{"formula": "tetragonal Fe6PtPd", "sg": "P4/mmm, #123", "case": "neutral iron-site vacancy (V_Fe) (next to 8 Fe and 4 Pd), 32 atoms/cell", "xc": "DFT-PBEsol", "density of electronic states g(E) within roughly 0.4 eV on either side of the Fermi level [states/eV per atom]": 1.166, "spin polarization P close to the Fermi level [%]": -40.52, "net spin magnetic moment per cell [μ_B]": 64.08, "largest atomic spin magnetic moment [μ_B]": 2.771}
{"formula": "tetragonal Au3Cu2Ge", "sg": "P4/mmm, #123", "case": "arsenic on the germanium site (As_Ge), 1 of 4 replaced", "xc": "DFT-HSE06", "remark": "doubtful: it relaxed to a cell whose proportions differ from the given one's by over 8%", "density of electronic states g(E) within roughly 0.4 eV on either side of the Fermi level [states/eV per atom]": 0.262}
{"formula": "monoclinic Ta2Ti3NbW8Cr2", "sg": "Pm, #6", "xc": "DFT-HSE06", "density of electronic states g(E) within roughly 0.4 eV on either side of the Fermi level [states/eV per atom]": 0.748}
{"formula": "tetragonal ZrCuGeAs", "sg": "P4/nmm, #129", "xc": "DFT-r2SCAN", "density of electronic states g(E) within roughly 0.4 eV on either side of the Fermi level [states/eV per atom]": 0.158}
{"formula": "HfTiGe", "sg": "P4/nmm", "xc": "AM05", "density of electronic states g(E) within roughly 0.4 eV on either side of the Fermi level [states/eV per atom]": 0.778}
{"formula": "hexagonal Ti3GeN2", "sg": "P63/mmc, #194", "xc": "BEEF-vdW", "density of electronic states g(E) within roughly 0.4 eV on either side of the Fermi level [states/eV per atom]": 0.471}
{"formula": "tetragonal ZrRh2Cu", "sg": "P4/mmm, #123", "case": "neutral carbon interstitial defect (C_i), 32 atoms/cell", "xc": "DFT-PBEsol", "density of electronic states g(E) within roughly 0.4 eV on either side of the Fermi level [states/eV per atom]": 0.408}
{"formula": "SrCu7O12", "sg": "Im-3", "xc": "DFT-r2SCAN", "density of electronic states g(E) within roughly 0.4 eV on either side of the Fermi level [states/eV per atom]": 0.425}